First-principles data

Within SevenNet-0 (machine-learned potential), Fe3Ge [Pm-3m] (-1% uniaxial strain along [111]) (remark: without LO-TO splitting) is found to have an ω_max(Γ) of 216 1/cm.
GaAlBSbP2 [C2, No. 5] was studied in MACE-MPA-0 (machine-learned potential), where its polycrystalline longitudinal elastic wave velocity vl equals 5.369 km/s, its aggregate shear-wave velocity VS equals 2.777 km/s and its Debye temperature from elastic constants equals 341.3 K.
TaVNi2Al2 [P-4m2, No. 115] was studied in r²SCAN, where its theoretical density equals 7.426 g/cm3, its average distance from each atom to its closest neighbor equals 2.439 Å, its lattice constant a equals 3.996 Å, its c-axis length equals 5.646 Å and its average of the 8 shortest interatomic distances from the Ni site equals 2.447 Å.
Within GGA-PBEsol, KNa2POS3 [Cm] (+3% biaxial strain in the (001) plane) is found to have a low-frequency dielectric constant of 8.9.
In3Ga2P4Sb [Cm] (+2.25% shear strain between [100] and [010]) was studied in GGA-PBEsol, where its total energy per atom referenced to zero strain equals 1.071 meV/atom and its σ_shear equals 0.615 GPa.
Ca3SeC3 [P-6m2] (-1.5% uniaxial strain along [0001]) was studied in SG4, where its total energy per atom referenced to zero strain equals 1.710 meV/atom and its longitudinal stress in uniaxial tension (+) or compression (−) equals -1.878 GPa.
Within GGA-PBEsol, Ga3AsSb2 [P-3m1, No. 164] (fixed In3AsSb2 cell) is found to have a density of states within about 0.2 eV of the Fermi energy of 0.564 states/eV per atom.
MgCdSSe [R3m] was studied in GGA-PBEsol, where its atomic volume equals 25.3 Å³/atom.
Within GGA-PBEsol, In5B2NSb6 [R3m] is found to have an atomic volume of 27.0 Å³/atom.
Within r²SCAN, tetragonal palladium oxide is found to have a lattice constant a of 3.056 Å, a c-axis length of 5.371 Å, a theoretical density of 8.105 g/cm3, an average distance from each atom to its closest neighbor of 2.034 Å and an average distance d_avg from O to the 4 nearest atoms of 2.034 Å. Experiment gives PdO (P42/mmc) a = 3.043, c = 5.338 Å (tetragonal, cooperite (PdS) type, X-ray diffraction) and a density of 8.2 g/cm³.
BaZnCuSi [R3m, No. 160] was studied in GGA-PBEsol, where its direction-averaged ρλ equals 13.71 10⁻¹⁶ Ω m², its basal-plane resistivity scaling figure of merit (ρ0λ) equals 11.16 10⁻¹⁶ Ω m², its ρλ along the c-axis equals 25.15 10⁻¹⁶ Ω m², its Poisson's ratio (Voigt–Reuss–Hill average) equals 0.281, its polycrystalline longitudinal elastic wave velocity vl equals 4.154 km/s and its aggregate shear-wave velocity VS equals 2.292 km/s.
ZrZnGa [F-43m, No. 216] was studied in GGA-PBEsol, where its theoretical density equals 6.857 g/cm3, its average distance from each atom to its closest neighbor equals 2.611 Å, its lattice constant a equals 6.030 Å and its average of the 8 shortest interatomic distances from the Zn site equals 2.611 Å.